Calculated properties

Q: What does DFT (r2SCAN) give for Cu6AuZn12 (R-3)?
A: The volume is 13.2 Å³/atom.

Q: What does DFT (r2SCAN) give for hexagonal CaLa2Ag6 intermetallic (P6/mmm, no. 191)?
A: The shortest Ag–Ag distance is 2.74 Å, the shortest Ca–Ag bond length is 3.31 Å and the shortest La–Ag bond length is 3.33 Å.

Task: estimate the r2SCAN+rVV10 result for rhombohedral NbTe2 (niobium telluride) (R-3m, no. 166).
Answer: mean atoms-in-molecules (AIM) basin volume for Nb 16.0 Å³ and mean atoms-in-molecules (AIM) basin volume for Te 33.2 Å³

Task: estimate the DFT (r2SCAN) result for NiB (I41/amd).
Answer: G-modulus 114 GPa, elastic modulus (E) 301 GPa, Poisson coefficient 0.32, ρ 7.30 g/cc, bulk modulus (K) 276 GPa and universal elastic anisotropy (AU) 0.12
As measured, NiB (CrB type, Cmcm) has a density of 7.13 g/cm³.

Task: estimate the DFT (r2SCAN) result for Ba3Lu2O5Te (P4/mmm).
Answer: valence-band hole effective mass within the ab plane 0.57 m_0

Task: estimate the DFT (r2SCAN) result for CaMg3Ag2 (P63/mmc).
Answer: Ca-3d N(EF) per eV per Ca atom 0.56 and Ag-4d N(EF) per eV per Ag atom 0.024

Q: What does r2SCAN+rVV10 give for monoclinic Pb6Se5S (C2/m, no. 12)?
A: The shortest Pb–S bond length is 3.00 Å and the shortest Pb–Se bond length is 3.05 Å.

Task: estimate the r2SCAN+U result for Tutton salt Tl2Co(SeO4)2·6H2O.
Answer: ΔEf -1.07 eV per atom